Computed values

Formula & Symmetry & Case & Functional & Work function [eV] \\
\hline
HfWO4 & - & slab model of the (100) surface, approximately 10 Å in thickness, {110}-oriented with respect to the parent tetragonal axes & MGGAC & 4.93 \\
Sr2Rh3Sb4 & Fmmm, orthorhombic & (001)-oriented surface, thickness t = 13.3 Å & HSEsol & 3.66 \\
La3Pd2Si2N3 & I4/mmm, tetragonal & (100)-oriented surface, thickness t = 7.7 Å & vdW-DF3-opt2 & 3.23 \\
NbPt8 & I4/mmm, tetragonal & (001)-oriented surface, thickness t = 5.9 Å & DFT (PBEsol) & 5.36 \\